Simulation summary

| crystal | symmetry | case | functional | net spin moment [μ_B/atom] |
|---|---|---|---|---|
| Fe3TlTe3 (iron thallium telluride) | P63/m | +2% uniaxial strain along [0001] | r2SCAN | 0.96 |
| infinite-layer CaFeO2 | P4/mmm | - | PBE | 0.70 |